Calculated properties

crystal, symmetry, case, method, remark, result
silicon dangling bond with three oxygen back bonds near the interface between SiO2 and Si(001) (model 2), -, "2.6 Å into the amorphous SiO2 from interface 1, total charge 0, reaction: Si• + NH3 → Si-NH2 + H", LC-ωPBE + transition-state theory with a kT/h prefactor, "one path at one site in one model; the released atom ends up bonded, not free; an end point may not be fully relaxed; a higher saddle may be missing; more than one step, with one saddle converged; not checked against measurements", log10(kf/s⁻¹) with zero-point energy correction at 125 °C 7.1; log10(kf/s⁻¹) with zero-point energy correction at 400 °C 9.7
amorphous InGaZnO_x (In/Ga/Zn molar ratio 5/1/3), -, "O atom (bonded to 1 In, 1 Ga and 2 Zn; 2.89 Å from the defect) at an O vacancy (charge 0; the missing O was bonded to 2 In and 2 Zn; nearest metals Zn at 1.7 Å, Zn at 1.8 Å, In at 2.4 Å, In at 2.7 Å and Zn at 2.7 Å)", LAK on r2SCAN geometries, such values missed their lab check; a learned potential made the glass, ¹⁷O quadrupole coupling constant (C_Q) 2.35 MHz
cubic TiC (titanium(IV) carbide), "Fm-3m, no. 225", tungsten substitutional on titanium, RPBE on r2SCAN geometries, not checked against measurements, "defect formation energy of dissolved W, chemical potentials fixed by bulk W and bulk Ti 0.79 eV"
"Si(OEt)4 adsorbed on Ge(100)-(2×1), with one Cl on each dimer atom", -, "coverage 0.78 per nm², intact", r2SCAN+rVV10, not checked against measurements, adsorption energy E_ads (negative = exothermic) -0.59 eV
cubic WN (tungsten mononitride), "Pm-3m, no. 221", "migration of the fluorine interstitial, at rest F takes a site of N and pushes that atom out", r2SCAN+rVV10 on rescaled r2SCAN geometries, "not checked against measurements; the lowest interstitial has a host atom off its site, which may take a high barrier to reach; in the undisturbed crystal it would dissolve less, bind to vacancies much more strongly and perhaps move faster; a lower path may have been missed; reaching this path from the most stable site may cost more", migration energy for three-dimensional diffusion excluding zero-point energy 4.69 eV; activation energy for three-dimensional migration including r2SCAN zero-point energy 4.72 eV
reaction Rh(C2H4)2Cp(g) + 9 NH3(g) → Rh(s) + 9 HCN(g) + 31/2 H2(g), -, -, optB88-vdW//rev-vdW-DF2, "this method missed its lab check, putting depositions too far uphill", "ZPE-uncorrected reaction energy (electronic energies only) 17.51 eV; free energy of reaction, ΔGr, at 200 °C and a partial pressure of 1 bar for each gas 4.87 eV; free energy of reaction, ΔGr, at 300 °C and a partial pressure of 1 bar for each gas 2.96 eV; free energy of reaction, ΔGr, at 400 °C and a partial pressure of 1 bar for each gas 1.02 eV"
tetragonal BaTiO3(001) film (space group P4mm) between two short-circuited RuO2-terminated SrRuO3(001) electrodes, -, "17 cation planes thick, ending in BaO, at -1% biaxial strain, cubic perovskite SrRuO3 strained to fit the film, abrupt single-domain model, planes counted from the interface that the polarization points away from", r2SCAN+rVV10, not checked against measurements, mean QTAIM charge of the cations in cation plane 1 1.57 e; mean QTAIM charge of the cations in cation plane 2 2.29 e; mean QTAIM charge of the cations in cation plane 3 1.56 e; mean QTAIM charge of the cations in cation plane 4 2.29 e; mean QTAIM charge of the cations in cation plane 5 1.56 e; mean QTAIM charge of the cations in cation plane 6 2.29 e
SiBr2Cl* → SiBr2* + Cl* on the Si-terminated C54-TiSi2(111) surface, -, -, optB88-vdW//rev-vdW-DF2, not checked against measurements, ΔE of reaction with adsorbates at infinite separation 0.11 eV
SiH(CH3)3* dissociation to Si(CH3)3* + H* at the (0001) surface of ruthenium, -, -, r2SCAN+rVV10//rev-vdW-DF2, the same calculation in rev-vdW-DF2 missed its lab check; it probably has a faster way to split; the saddle is mainly another motion than the bond's breaking, activation energy (Ea) relative to the adsorbed reactant state 0.17 eV; ETS − E(gas-phase reactant) -0.41 eV
"Si(100)-(2×1), with one OH and one H on each dimer, and every OH on the same side of the row", -, "reaction O-H* + SiH(NMe2)3 → O-SiH(NMe2)2* + HNMe2 (first ligand exchange), 1.18 nm² cell", r2SCAN+rVV10, this method missed its lab check on barriers, "E_act (adsorbed reactants → TS) 0.37 eV; saddle-point energy relative to the reactant asymptote -0.45 eV; reverse activation barrier Ea,r with respect to the adsorbed products 1.16 eV; overall Ea (max. rise from any state to a later state, incl. desorption) 0.42 eV"
bare Al(111), -, "C atom (bonded to 3 H and C; one of 2 alike) of intact adsorbed ZnEt2, coverage 0.91 per nm²", RPBE ΔSCF on r2SCAN+rVV10 geometries, "its lab check passed, but had no case like this; at best metastable, as a reacted form is lower", "EB(C 1s) (EF = 0, calibrated to one experimental line) 284.54 eV"
adsorbate-free β-Si3N4(0001), -, "C atom (bonded to 3 H and In; one of 2 alike) of intact adsorbed InMe3, coverage 0.67 per nm²", r2SCAN ΔSCF on r2SCAN+rVV10 geometries, "its lab check passed, but had no case like this; the surface is metastable, as it has a lower form; partly dissociated, with a bond stretched by over 18%; at best metastable, as a reacted form is lower", binding energy Eb of the carbon 1s level with respect to the vacuum level of the surface without adsorbates (calibrated to one measured line) 289.41 eV
6-cation-layer free-standing (0001) slab of hexagonal wurtzite AlN (P63mc), -, "2×2 cell, with 3 × (OH⁻ added on the positive face and H⁺ added on the negative face) per 33 Å² cell", HSE06 on r2SCAN+rVV10 geometries, not checked against measurements; sensitive to the arrangement of H; the k-mesh can miss a band edge, ionization energy I at the face with positive polarization charge 5.93 eV; IP (P⁻ surface) 4.32 eV; P+ surface electron affinity 2.40 eV; electron affinity (negative polarization face) 0.80 eV; theoretical electronic band gap (counting any surface states) 3.5 eV
vapor-phase HI addition to MoO2Br2 producing MoO(OH)Br2I, -, -, ωB97X-D3(BJ), -, "ΔSr(T = 298 K, P = 1 bar) -137.0 J/(mol K); zero-point energy correction to the reaction enthalpy 14.8 kJ mol⁻¹"
gas-phase reaction Ti(NHtBu)4 → Ti(NH2)(NHtBu)3 + Me2C=CH2, -, -, PBE0-D3(BJ), not checked against measurements, "ΔH(298 K) of reaction 73.4 kJ mol⁻¹; reaction entropy change at 298 K, 1 bar 208 J/(mol K)"
dissociative electron capture by AlCl(OH)2 in the gas phase giving AlCl(OH) + OH⁻, -, -, ωB97M-V//ωB97X-D3(BJ), not checked against measurements, minimum energy thermochemically required for the reaction at 0 K 3.80 eV